First-principles data

| crystal | space group | system | theory | remark | E_form [eV] |
|---|---|---|---|---|---|
| AlBN2 | R3m | neutral aluminum-on-boron antisite, 28-site supercell, all Δμ = 0 relative to the elemental phases | DFT (PBEsol) | - | -1.16 |
| Ti4C3N | R-3m | neutral Ti vacancy (next to 6 C), 32-atom cell, from the pure elements | revPBE | doubtful: it includes the strain energy of another functional's geometry | 8.32 |
| ZrNb3C4 | R-3m | neutral niobium-site vacancy (site 2 of 2), 32-site supercell, all Δμ = 0 relative to the elemental phases | DFT (PBE) | doubtful: it includes the strain energy of another functional's geometry | 4.84 |
| CoPtSi2 | Pmn21 | neutral hydrogen at an interstitial site, 32-site supercell, all Δμ = 0 relative to the elemental phases | r2SCAN meta-GGA | doubtful: it includes the strain energy of another functional's geometry | 0.70 |
| Li6ZnO4 | P42/nmc | neutral H interstitial, 44-atom cell, from the pure elements | MACE-MPA-0 (machine-learned potential) | - | 0.35 |
| gamma-pentatantalum trisilicide | - | neutral silicon-site vacancy, 32-atom supercell, Ta-rich conditions | DFT (PBEsol) | - | 2.29 |
| SnSi4C5 | R3m | neutral tin-on-silicon antisite (site 1 of 4), 40-site supercell, all Δμ = 0 relative to the elemental phases | r2SCAN meta-GGA | - | 2.60 |
| ScCu2AlO4 | P2/m | neutral copper-site vacancy (site 2 of 2), 32-site supercell, all Δμ = 0 relative to the elemental phases | DFT (PBE) | - | 0.94 |
| Ge2Si3 | R3m | neutral silicon-site vacancy (site 5 of 6), 40-atom supercell, Si-rich conditions | DFT (PBE) | - | 2.17 |
| TaTi3Si4 | Pmmm | neutral Ti-on-Ta antisite, 32-atom cell, from the pure elements | LAK | doubtful: it includes the strain energy of another functional's geometry | -0.62 |
| GeSb4Te4 | P-3m1 | neutral Te vacancy (6-fold site), 36-atom cell, from the pure elements | DFT (PBE) | doubtful | 1.76 |
| WSeTe | - | neutral tungsten-on-tellurium antisite in a sheet, in-plane strain εxx = εyy = +1.2%, 36 atoms per cell, elemental reference states | DFT (PBEsol) | - | 5.31 |
| B2 AuZn | Pm-3m | neutral gold-site vacancy, 32-atom supercell, Zn-rich conditions | PET-OMAD-S (machine-learned potential) | - | 0.11 |
| ScInN2 | I41/amd | neutral N vacancy, 32-atom cell, from the pure elements | PET-MAD-S 1.6 (machine-learned potential) | - | 2.09 |
| Ti2SiGeO8 | Immm | neutral Ti vacancy, 36-atom cell, from the pure elements | DFT (PBEsol) | - | 14.10 |
| W3MoSi8 | Cmmm | neutral W vacancy (site 2 of 2), 36-atom cell, from the pure elements | PET-OMAD-S (machine-learned potential) | - | 3.37 |
| Ni2PAs | P3m1 | neutral phosphorus-site vacancy, 36-site supercell, all Δμ = 0 relative to the elemental phases | DFT-LDA | doubtful: it includes the strain energy of another functional's geometry | 1.04 |
| ScBiAl2O6 | R3 | neutral bismuth-site vacancy, 40-site supercell, all Δμ = 0 relative to the elemental phases | LAK | doubtful: it includes the strain energy of another functional's geometry | 5.29 |
| Ag2PdO2 | Immm | neutral silver-on-palladium antisite, 35-site supercell, all Δμ = 0 relative to the elemental phases | DFT (PBE) | - | 0.78 |
| Li2MgSi | P-43m | neutral Mg vacancy (next to 8 Li, 2 Mg and 4 Si), 32-atom cell, from the pure elements | PET-OMAD-S (machine-learned potential) | - | 0.56 |
| Au3Ag3In2 | P2 | neutral silver-on-gold antisite (next to 6 Ag and 6 Au), 32-site supercell, all Δμ = 0 relative to the elemental phases | r2SCAN meta-GGA | - | -0.03 |
| SnSi7 | P-4m2 | neutral tin-on-silicon antisite (site 2 of 4), 32-atom supercell, Si-rich conditions | PET-OMAD-S (machine-learned potential) | - | -0.12 |
| GaAl3N4 | P-43m | neutral aluminum-site vacancy, 32-site supercell, all Δμ = 0 relative to the elemental phases | DFT-LDA | - | 10.04 |
| 2H-molybdenum diselenide | P63/mmc | neutral molybdenum-on-selenium antisite, Mo-rich chemical potentials, 24 atoms per supercell, biaxial ε∥ = +3.6% in (0001) | PET-OMat-S (machine-learned potential) | doubtful: it includes the strain energy of another functional's geometry | 3.73 |
| HfZrO4 (HZO) | Pc | neutral zirconium-site vacancy, 24-site supercell, all Δμ = 0 relative to the elemental phases | MACE-MPA-0 (machine-learned potential) | - | 15.33 |
| TaNb3Se8 | P2/m | neutral selenium-site vacancy (site 2 of 4), 24-site supercell, all Δμ = 0 relative to the elemental phases | SevenNet-l3i5 (machine-learned potential) | - | 2.50 |
| Nb2MoReS8 | Pmm2 | neutral Mo-on-Nb antisite (site 1 of 2), 24-atom cell, from the pure elements | DFT (PBE) | doubtful: it includes the strain energy of another functional's geometry | 0.43 |
| Zr4CoAu | I422 | neutral cobalt-on-gold antisite, 24-site supercell, all Δμ = 0 relative to the elemental phases | optB88-vdW | doubtful: it includes the strain energy of another functional's geometry | -0.04 |
| Mo4Se5S3 | Cm | neutral selenium-site vacancy (site 5 of 5), 24-site supercell, all Δμ = 0 relative to the elemental phases | r2SCAN meta-GGA | doubtful: it includes the strain energy of another functional's geometry | 2.88 |
| CaMgHf2P4 | P4/mmm | neutral Ca-on-Hf antisite, 64-atom cell, from the pure elements | DFT (PBE) | doubtful | 0.79 |
| CuPt-ordered Ga2PAs | - | neutral gallium-site vacancy (next to 1 As and 3 P), 28-site supercell, all Δμ = 0 relative to the elemental phases | DFT (PBE) | - | 3.97 |
| Zn5S2Te3 | Cm | neutral H interstitial, 30-atom cell, from the pure elements | DFT (PBEsol) | - | 1.44 |